Crystal  Symmetry  Functional  λ at the reflectance dip [nm]  Reflectance R(λ_dip) [%]
Pd7As2Te  I4/mmm  r2SCAN  470  41
Ca2NiGa3  P6_3/mmc  r2SCAN  500  51
Ba4Sn2F  I4/mmm  r2SCAN  420  30
Hf4BiSbP2  P-6m2  r2SCAN  430  42
Y2Zn2Si3  Cmcm  r2SCAN  410  52
Sr4InBi  Pmmn  r2SCAN  520  39
Mg3Pt2  P-3m1  r2SCAN  590  58
SrCa2SnN  P4/mmm  r²SCAN+rVV10  620  13
LaMgCuGa  F-43m  r2SCAN  460  50
ScMgIn  P6_3/mmc  r2SCAN  570  53
La2Cu2AsO2S  P4mm  r2SCAN  730  12
Ta2BAs  P63/mmc  r2SCAN  460  40
Ca2Ni3AgAs4  P-4m2  r2SCAN  490  25
Ba2Sr3Ge3Si4  P-62m  r2SCAN  630  34
La3RuTl  P6_3/m  r2SCAN  530  47
MgNi4Zn8  I4/mmm  r2SCAN  460  49
TiNbSnN  P-6m2  r2SCAN  520  46
Ru2CrSb  Fm-3m  r2SCAN  400  47
BaMg  Imma  r2SCAN  520  49
LaMg5Sn2  Immm  r2SCAN  580  56
Nb4SnC2Se  P-6m2  r2SCAN  420  39
BaSrCa2Au  P4/mmm  r2SCAN  520  46
LaCo3Ni2  P6/mmm  r2SCAN  500  52
Sc3Zr2TaN6  C2/m  r2SCAN  410  10
TmRhAl  Pnma  r2SCAN  560  49
SrIrSn2  P2_1/m  r2SCAN  420  36
Sc2Mg2Au3  R-3m  r2SCAN  530  53
Zr6PTe2  P-62m  r2SCAN  430  44
LaZnSn  P-6m2  r2SCAN  580  45
Y3Mg3PtGe2  P-62m  r2SCAN  520  42
CsCl-type RhIn  Pm-3m  r2SCAN  480  41
BaGeP  Pmma  r²SCAN+rVV10  420  26